First-principles data

Calculations on a neutral vacant Y site in YCu₄P₂ (P4₂/mnm) (simulation box of 28 atoms) with r²SCAN yield an average nearest-neighbor outward relaxation at the defect site of -0.015 angstrom and a maximum displacement of a host atom from its unrelaxed position of 0.046 angstrom.
With r²SCAN, we obtain for neutral Pt on the Al site (site 4 of 4) in TiWPt₂Al₄ (Pmm2) (simulation box of 32 atoms) an average nearest-neighbor outward relaxation at the defect site of 0.002 angstrom and a maximum displacement of a host atom from its unrelaxed position of 0.075 angstrom.
Calculations on a neutral As vacancy (site 5 of 5) in InGa6As5Sb2 (Imm2) (28-atom cell) with r²SCAN yield an average nearest-neighbor outward relaxation at the defect site of -0.146 angstrom and a maximum displacement of a host atom from its unrelaxed position of 1.030 angstrom.
Calculations on neutral Zr on the Ti site (site 1 of 2) in Ti₄Zr₂C₅ (R3̄m) (simulation box of 33 atoms) with r²SCAN yield an average nearest-neighbor outward relaxation at the defect site of 0.117 angstrom and a maximum displacement of a host atom from its unrelaxed position of 0.130 angstrom.
Calculations on a neutral Cd vacancy (next to 4 Se) in Cd4Se3Te (Amm2) (32-atom cell) with r²SCAN yield an average nearest-neighbor outward relaxation at the defect site of -0.090 angstrom and a maximum displacement of a host atom from its unrelaxed position of 0.129 angstrom.
With r²SCAN, we obtain for neutral Ge on the Si site (site 4 of 4) in SnSi₇Ge₈ (P4̄2m) (simulation box of 32 atoms) an average nearest-neighbor outward relaxation at the defect site of 0.038 angstrom and a maximum displacement of a host atom from its unrelaxed position of 0.038 angstrom.
With r2SCAN+D3(BJ), we obtain for a neutral vacant S site (site 5 of 7) in Ta₂W₂S₇Te (P3m1) (simulation box of 36 atoms) an average nearest-neighbor outward relaxation at the defect site of 0.200 angstrom and a maximum displacement of a host atom from its unrelaxed position of 0.548 angstrom.
Calculations on neutral Na on the Li site in Na₂Li₂SrP₂ (R3̄m) (simulation box of 49 atoms) with r²SCAN yield an average nearest-neighbor outward relaxation at the defect site of 0.131 angstrom and a maximum displacement of a host atom from its unrelaxed position of 0.131 angstrom.
With r²SCAN, we obtain for neutral Ru on the W site in W₂RuB₂ (P4/mbm) (simulation box of 30 atoms) an average nearest-neighbor outward relaxation at the defect site of -0.011 angstrom and a maximum displacement of a host atom from its unrelaxed position of 0.108 angstrom.
With GGA-PBEsol, we obtain for a neutral Ge-on-S antisite (site 1 of 3) in Ge8S3Te5 (Pm) (32-atom cell) an average nearest-neighbor outward relaxation at the defect site of 0.010 angstrom and a maximum displacement of a host atom from its unrelaxed position of 0.221 angstrom.
Calculations on a neutral vacant As site (site 4 of 4) in As₂OS₂ (P1) (simulation box of 30 atoms) with r2SCAN+D3(BJ) yield an average nearest-neighbor outward relaxation at the defect site of -0.312 angstrom and a maximum displacement of a host atom from its unrelaxed position of 0.836 angstrom.
Calculations on a neutral Al-on-Sb antisite in In5AlP4Sb2 (Pmm2) (24-atom cell) with r²SCAN yield an average nearest-neighbor outward relaxation at the defect site of -0.095 angstrom and a maximum displacement of a host atom from its unrelaxed position of 0.182 angstrom.
Calculations on a neutral vacant vanadium site in V₃Cr₅ (Im3̄m) (simulation box of 32 atoms) with r²SCAN yield an average nearest-neighbor outward relaxation at the defect site of -0.062 angstrom and a maximum displacement of a host atom from its unrelaxed position of 0.063 angstrom.
Calculations on neutral La on the Hf site in NaLaHf₂O₆ (Imm2) (simulation box of 30 atoms) with HSE yield an average nearest-neighbor outward relaxation at the defect site of 0.167 angstrom and a maximum displacement of a host atom from its unrelaxed position of 1.112 angstrom.
With r2SCAN+D3(BJ), we obtain for a neutral vacant Hf site in Hf₂NbTe₂ (I4/mmm) (simulation box of 25 atoms) an average nearest-neighbor outward relaxation at the defect site of -0.037 angstrom and a maximum displacement of a host atom from its unrelaxed position of 0.107 angstrom.
With r²SCAN, we obtain for a neutral vacant Sb site (site 1 of 2) in Ga₇PAs₄Sb₂ (C2) (simulation box of 28 atoms) an average nearest-neighbor outward relaxation at the defect site of -0.138 angstrom and a maximum displacement of a host atom from its unrelaxed position of 0.752 angstrom.
Calculations on neutral Ge on the Rh site in Rh₂NiGe (Fm3̄m) (simulation box of 32 atoms) with r²SCAN yield an average nearest-neighbor outward relaxation at the defect site of -0.029 angstrom and a maximum displacement of a host atom from its unrelaxed position of 0.189 angstrom.
With r²SCAN, we obtain for a neutral vacant Zn site (site 1 of 3) in Ca₂Zn₄InGa₃ (P4̄m2) (simulation box of 30 atoms) an average nearest-neighbor outward relaxation at the defect site of -0.166 angstrom and a maximum displacement of a host atom from its unrelaxed position of 0.171 angstrom.
Calculations on a neutral N vacancy (site 2 of 3) in Ga4N3As (Pmn21) (32-atom cell) with r²SCAN yield an average nearest-neighbor outward relaxation at the defect site of -0.090 angstrom and a maximum displacement of a host atom from its unrelaxed position of 0.189 angstrom.
With r²SCAN, we obtain for a neutral vacant In site (site 2 of 7) in In₇P₃As₄ (R3m) (simulation box of 42 atoms) an average nearest-neighbor outward relaxation at the defect site of -0.229 angstrom and a maximum displacement of a host atom from its unrelaxed position of 0.320 angstrom.
With r²SCAN, we obtain for a neutral vacant Si site (5-fold site) in Ba₂Al₄Si₃Ge (P4̄m2) (simulation box of 30 atoms) an average nearest-neighbor outward relaxation at the defect site of -0.220 angstrom and a maximum displacement of a host atom from its unrelaxed position of 0.252 angstrom.
Calculations on a neutral vacant As site (next to 1 Al and 3 Ga) in Ga₂AlAs₃ (P2₁) (simulation box of 72 atoms) with r²SCAN yield an average nearest-neighbor outward relaxation at the defect site of -0.205 angstrom and a maximum displacement of a host atom from its unrelaxed position of 0.586 angstrom.
With r²SCAN, we obtain for a neutral Fe vacancy (next to 8 Ni and 4 Pt) in Fe4Pt3Ni9 (Cmmm) (32-atom cell) an average nearest-neighbor outward relaxation at the defect site of -0.020 angstrom and a maximum displacement of a host atom from its unrelaxed position of 0.070 angstrom.
With r2SCAN+rVV10, we obtain for a neutral vacant Te site (site 2 of 2) in Bi₃Te₂Se (P3̄m1) (simulation box of 36 atoms) an average nearest-neighbor outward relaxation at the defect site of -0.166 angstrom and a maximum displacement of a host atom from its unrelaxed position of 0.171 angstrom.